{"compound": "wurtzite MgSe", "space_group": "P63mc", "method": "HSE06+BSE", "refractive index at 589 nm with excitons": 2.438, "expt.": "MgSe (halite type, Fm-3m): refractive index 2.48 (at 589 nm)"}
{"compound": "zinc-blende beryllium selenide", "space_group": "F-43m", "system": "+1% biaxial strain parallel to (001), zero out-of-plane strain", "method": "HSE06+BSE", "refractive index at 589 nm with excitons": 2.636}
{"compound": "zinc-blende BeS", "space_group": "F-43m", "system": "-0.5% biaxial strain in the (111) plane", "method": "G0W0+BSE", "refractive index at 589 nm with excitons": 2.420}
{"compound": "ordered Ge0.25Si0.75O2", "space_group": "C2/m", "method": "HSE06+BSE", "refractive index at 589 nm with excitons": 1.829}
{"compound": "Sc2AlGaN4", "space_group": "C2/m", "method": "HSE06+BSE", "refractive index at 589 nm with excitons": 2.864}
{"compound": "ordered CsCd0.5Zn0.5F3", "space_group": "Fm-3m", "method": "G0W0+BSE", "refractive index at 589 nm with excitons": 1.645}
{"compound": "AgAlO2", "space_group": "P63/mmc", "system": "+3.38% shear strain between [11-20] and [0001]", "method": "HSE06+BSE", "refractive index at 589 nm with excitons": 2.478}
{"compound": "rhombohedral perovskite lanthanum gallate", "system": "under biaxial strain of +2.4% in the (0001) plane", "method": "HSE06+BSE", "refractive index at 589 nm with excitons": 2.202}
{"compound": "Be3Zn5S8", "space_group": "P3m1", "method": "HSE06+BSE", "refractive index at 589 nm with excitons": 2.460}
{"compound": "CF-type monocalcium aluminate", "method": "HSE06+BSE", "refractive index at 589 nm with excitons": 1.867, "expt.": "CaAl2O4 (P21/c): refractive index 1.643 (at 589 nm)"}
{"compound": "CaPbHf2O6", "space_group": "Imm2", "method": "HSE06+BSE", "refractive index at 589 nm with excitons": 2.406}
{"compound": "YHBrI", "space_group": "P63mc", "system": "-1% uniaxial strain along [0001]", "method": "HSE06+BSE", "refractive index at 589 nm with excitons": 2.469}
{"compound": "α-silicon nitride", "space_group": "P31c", "system": "under biaxial strain of +4.5% in the (11-20) plane", "method": "HSE06+BSE", "refractive index at 589 nm with excitons": 2.136, "expt.": "unstrained Si3N4 (α, P31c): refractive index 2.1 (single crystal)"}
{"compound": "Mg5ZnO6", "space_group": "P4/mmm", "method": "HSE06+BSE", "refractive index at 589 nm with excitons": 1.863}
{"compound": "Sn2OBr2", "space_group": "C2/m", "method": "HSE06+BSE", "refractive index at 589 nm with excitons": 2.732}
{"compound": "InGa3O6", "space_group": "R-3", "system": "on the lattice of InAl3O6", "method": "HSE06+BSE", "refractive index at 589 nm with excitons": 1.996}